Computed values

1T-TiSe2 / vdW-DF-cx (remark: without LO-TO splitting) / ω_max(Γ) 295 cm⁻¹
calcite CaCO3, -0.8% biaxial strain parallel to (0001) / r2SCAN / conduction-band effective mass 1.83 m_0